First-principles data

| crystal | space group | system | method | remark | result |
|---|---|---|---|---|---|
| H-terminated GaN(0001) apart from the reaction site | - | reaction CH3* + H* → CH2* + H2(g) (elimination from an adsorbed fragment; the group's H leaves with the other site's H) at two neighbouring top atoms (Ga-CH3 and Ga-H), H on three top atoms in four, 1.05 nm² cell | r2SCAN+rVV10 | not checked against measurements | activation energy 2.40 eV; reverse reaction barrier relative to the adsorbed product state 0.55 eV |
| Nb_5 cluster supported on a MoS2 monolayer | - | lowest heaped or upright form | r2SCAN+rVV10 | - | minimum intra-cluster Nb-Nb bond length 2.27 Å; shortest distance to a surface S atom 2.29 Å; sum of the Bader charges of the cluster atoms 2.57 e; Hirshfeld-partitioned net spin moment on the supported cluster 0.6 Bohr magnetons; adhesion energy relative to the free cluster frozen in its supported geometry (positive = bound) 6.35 eV |
| bare W(110) | - | bis(cyclopentadienyl)dihydridomolybdenum adsorbed on a full inhibitor layer of acetic acid (bound by AcOH → C2H3O2* + ½ H2; 7.4 per nm²), 1.48 nm² cell | optB88-vdW//r2SCAN+rVV10 | not checked against measurements | molecular adsorption energy (negative if bound) -0.61 eV |
| transition state for the gas-phase ligand-exchange reaction ZrCl4 + SiH2Cl2 → ZrHCl3 + SiHCl3 | - | singlet path | ωB97X-D3(BJ) | - | d(Si–Cl) of the forming bond 2.30 Å; Mayer bond order between the bond-forming Si and Cl atoms 0.72 |
| the transition state of the gas-phase ligand exchange SiH3N(CH3)2 + Al(CH3)2Cl → SiH2ClN(CH3)2 + AlH(CH3)2 | - | singlet path | ωB97X-D3(BJ) | - | d(Al–H) of the forming bond 1.65 Å; Mayer bond order between the bond-forming Al and H atoms 0.57 |
| individual platinum atom on a bare (0001)-oriented alpha-Al2O3 substrate | - | unreacted with the surface | r2SCAN+rVV10 | this method missed its lab check | −E_ads, relative to the free atom (positive for stable adsorption) 2.45 eV |
| a-InGaZnO4 (cooling rate 270 K/ps) | - | O atom (bonded to 1 In and 2 Ga; 3.49 Å from the defect) at an O vacancy holding one H (charge -1; as H on metal; the missing O was bonded to 1 In and 2 Ga; nearest metals Ga at 1.7 Å, Ga at 1.8 Å, In at 2.5 Å, Ga at 3.4 Å and Zn at 3.4 Å) | r²SCAN | not checked against measurements; a learned potential made the glass; metals trap two of the electrons, and in HSE06 such forms are almost never as stable as charge +1; includes a lasting rearrangement of the glass; without the cell's charged background, about 0.2 eV higher per unit of positive charge; with the core hole its sign may differ | initial-state contribution to the O 1s binding energy shift from the average over O atoms in the defect-free film 0.57 eV; ΔEB(O 1s, initial state) with respect to the same site in the defect-free cell 0.11 eV |
| the aqueous conversion of [WO2(HPO4)(OH)2(H2O)]²⁻ (distorted octahedral, singlet, ligand bound by 1 phosphoryl O, protonated at phosphoryl O) to [WO2(PO4)(OH)(H2O)]²⁻ (octahedral, singlet, ligand bound by 2 phosphoryl O) | - | balanced by liquid water; ligand, in any protonation state: phosphate | ωB97M-V/SMD//B3LYP-D4 with no outer waters | not checked against measurements | ΔG°(25 °C) -3.9 kJ mol⁻¹ |
| isolated system of one neutral krypton atom and one neutral platinum atom | - | lowest electronic state found, spin-unrestricted | scalar-relativistic r2SCAN | - | net number of unpaired spins at a separation of 2.4 Å 0.00; net number of unpaired spins at a separation of 2.6 Å 2 |
| reaction Ru(Me-amd)2(CO)2(g) + SiH4(g) → Ru(s) + SiH3N(C(CH3)(NCH3))(CH3)(g) + CH3NHCHCH2(g) + CH2NH(g) + 2 CO(g) | - | Me-amd: N,N'-dimethylacetamidinate | optB88-vdW//rev-vdW-DF2 | this method missed its lab check, putting depositions too far uphill | ΔE_elec of reaction 2.68 eV; Gibbs reaction energy at 200 °C, all gases at 1 bar each 0.35 eV; Gibbs reaction energy at 300 °C, all gases at 1 bar each -0.11 eV; Gibbs reaction energy at 400 °C, all gases at 1 bar each -0.57 eV |
| an O vacancy in amorphous In-Ga-Zn oxide (In:Ga:Zn = 3:1:1) | - | 168-atom sample no. 4, Fermi level at the conduction band minimum, against ½O2 | HSE06 (relaxed in HSE06) | a learned potential made the glass; not checked against measurements | lowest defect formation energy over all sites, charge state +2 1.87 eV; lowest defect formation energy over all sites, charge state 0 2.37 eV |
| O interstitial in an amorphous In-Ga mixed oxide (In:Ga = 2:1 by moles of metal) | - | at a site where it rests at charge 0 as a peroxide ion, with O bonded to In at 2.12 Å, In at 2.19 Å, and O bonded to In at 2.22 Å, In at 2.25 Å, In at 2.35 Å, Fermi level at the conduction band minimum, against ½O2 | r²SCAN | a learned potential made the glass; not checked against measurements, and a related check on crystals missed; one site in one model | formation energy in charge state 0 0.71 eV; formation energy in charge state -2 -0.56 eV |
| Si dangling bond back-bonded to three Si atoms near the Si2N2O/Si(001) interface | - | 1.0 Å into the Si from interface 2, total charge 0, reaction: Si-H + H2O → Si-OH + H2 | RPBE | one path at one site in one model; the bonds that change differ from those named; not checked against measurements | forward activation energy 1.06 eV; reverse energy barrier 1.07 eV; energy difference between final and initial states, E_f − Ei 0.00 eV |
| a-In-Ga-O (cation ratio In:Ga = 3:1) | - | O atom (neighbours Ga at 1.86 Å (which has 3 O), In at 2.13 Å (5 O), In at 2.21 Å (5 O); 1.88 Å from the defect) at an O vacancy holding one H (charge -1; as H on metal; the missing O was bonded to 3 In and 1 Ga; nearest metals Ga at 1.3 Å, In at 1.7 Å, In at 2.6 Å, In at 2.6 Å and In at 3.7 Å) | HSE06 on r2SCAN geometries | such values missed their lab check; a learned potential made the glass; metals trap two of the electrons, and in HSE06 such forms are almost never as stable as charge +1; the sign means little, as η is near 1 | C_Q(¹⁷O) 4.14 MHz; quadrupole asymmetry parameter η 0.89 |
| atomic Br adsorbed on Si0.5Ge0.5(100)-(2×1), with one H on each dimer atom | - | coverage 0.82 per nm² | RPBE-D3//r2SCAN+rVV10 | not checked against measurements; one random arrangement of the alloy; a bond of the surface opens | adsorption energy E_ads (negative = exothermic) -1.66 eV; adsorption energy relative to ½ Br2 -0.54 eV |
| aqueous cleavage of the Si-Cl bond of Si(SiH3)3-Cl (a cluster model of silicon after a halogen's etch) by water (helped by NH4⁺) | - | 3 further explicit waters, etchant at 1 mol/L, direct path with no adduct | ωB97M-V/C-PCM//B3LYP-D4 | this method missed its lab check | free energy of the pre-reaction complex with respect to the isolated reactants at 25 °C 34.5 kJ mol⁻¹; ΔGTS vs. isolated reactants (Si–O formation + Si–Cl scission + H transfer, T = 25 °C) 53.1 kJ mol⁻¹; ΔG(separated reactants → product complex) at 25 °C 28.8 kJ mol⁻¹ |
| wurtzite AlN with Sc on 50% of the cation sites, with the dopants filling whole columns along c | - | stress-free, Al24Sc24N48 cell, uniform polarization reversal through the layered hexagonal structure | LDA | - | Ps along c (ΔP/2) 51.2 μC/cm² |
| a-Ga2O3 | - | Ga atom (neighbours O at 1.89, 1.92, 2.09 and 2.09 Å; nearest metal Ga at 3.05 Å; 1.76 Å from the defect) with the most spin in its sphere at an O vacancy holding one H (charge 0; as H on metal; the missing O was bonded to 3 Ga; nearest metals Ga at 1.8 Å, Ga at 1.8 Å, Ga at 2.5 Å, Ga at 3.1 Å and Ga at 3.4 Å) | r²SCAN | not checked against measurements; a learned potential made the glass; this method's Ga and In couplings were 30 to 70% too small in two measured radicals; the isotropic part lacks core polarization; this form is never the stable one in HSE06 | a_iso for ⁶⁹Ga 2699 MHz; smallest-magnitude principal value of the ⁶⁹Ga hyperfine tensor 2638 MHz; ⁶⁹Ga hyperfine tensor eigenvalue of second-largest magnitude 2641 MHz; largest-magnitude ⁶⁹Ga A-tensor principal component 2818 MHz |
| monoclinic HfO2 | P21/c, monoclinic | complex formed by fluorine at the oxygen position and aluminum at the hafnium position (F_O–Al_Hf), charge +1, spin 1/2, on the O site with 3 Hf at a mean 2.08 Å, about C1 symmetry, nucleus: Hf with 7 O at 2.04 to 2.21 Å, 2.21 Å from the atom with the most spin | HSE | a lower, rearranged state exists; the isotropic part lacks core polarization | principal component of A(¹⁷⁷Hf) with the smallest absolute value -13.4 MHz; ¹⁷⁷Hf principal hyperfine coupling constant (middle by magnitude) -14.5 MHz; ¹⁷⁷Hf principal hyperfine coupling constant (largest in magnitude) -15.3 MHz |
| a-Ta2O5 slab with 4.7 surface OH per nm² | - | MoCl5 adsorbed on a full inhibitor layer of acetic acid (bound by AcOH + OH* → C2H3O2* + H2O; 3.9 per nm²), less one molecule per cell,, 1.27 nm² cell | transition-state theory on HSE06-D3(BJ)//r2SCAN+rVV10 | not checked against measurements; one patch of a glass that a learned potential made; the slab has a lower form; with estimated vibrations | Arrhenius E_des for intact molecular desorption at 400 °C 1.82 eV; log10 k_des (k_des in s⁻¹) for desorption of the intact molecule at 250 °C -0.3; log10 k_des (k_des in s⁻¹) for desorption of the intact molecule at 400 °C 3.7; log10 k_des (k_des in s⁻¹) for desorption of the intact molecule at 550 °C 6.1 |
| reaction Mo(N(CH3)2)2* → Mo(CH3NCH2)(N(CH3)2)* + H* on Mo(110) | - | - | r2SCAN+rVV10//rev-vdW-DF2 | this method puts whole depositions too far uphill | reaction energy E_rxn, non-interacting separate adsorbates -0.88 eV |
| splitting of adsorbed PF into fluorine and phosphorus adatoms on the nickel-terminated (100) face of delta-phase Ni2Si (axes chosen so that b < a < c) | - | - | harmonic transition-state theory on rev-vdW-DF2 | this method missed its lab check on barriers; the surface itself rearranges | log10 of the backward rate constant in site⁻¹ s⁻¹ at 300 °C and unit coverages 2.3 |
| bismuth-doped Hf0.5Zr0.5O2 in the polar Pca2_1 phase, Bi on 12.5% of cation sites with compensating V_O on 3.12% of O sites | - | stress-free, one quasi-random Hf14Zr14Bi4O62 cell, single domain, axis 1 the long one and 3 along the polarization as counted from fluorite | r2SCAN+rVV10 | not checked against measurements | elastic constant C44 80 GPa; elastic constant C55 48 GPa; elastic constant C66 99 GPa |
| H/Si(100)-(2×1) at one H per dimer atom | - | reaction Si-H* + Hf(MeCp)2Me2 → Si-Me* + HfH(MeCp)2Me (Hf(MeCp)2Me2 = dimethylbis(methylcyclopentadienyl)hafnium), 1.18 nm² cell | r2SCAN+rVV10 | this method missed its lab check on barriers | transition-state energy relative to the separated reactants 0.58 eV |